Sr5Al3F19 (I4/m, no. 87)
functional: r2SCAN shifted to the HSE06 gap
ordinary refractive index at 589 nm: 1.45
refractive index along the c axis at 589 nm: 1.46

TmNiC2 (Amm2, no. 38)
functional: DFT-r2SCAN
occupation n_5d per Tm atom: 2.0
mean energy of the filled thulium 5d states measured from the Fermi level: -4.45 eV
occupation n_3d per Ni atom: 8.7
mean energy of the filled nickel 3d states measured from the Fermi level: -3.03 eV
occupation n_2p per C atom: 3.3
mean energy of the filled carbon 2p states measured from the Fermi level: -5.81 eV

MoPt12Ga3 (P4/mmm, no. 123)
functional: r2SCAN+SOC
magnetic anisotropy energy density: 0.27 MJ/m³
E_MCA: 0.41 meV per magnetic atom

Ba4CaMn2MoO12 (R3m, no. 160)
functional: r2SCAN+U
net magnetic moment μ: 0.00 μB/atom